- Ga3Al2N4P in Cm, monoclinic: r2SCAN directional harmonic mean hole mass ⟨1/mh*⟩⁻¹ 0.389 m_0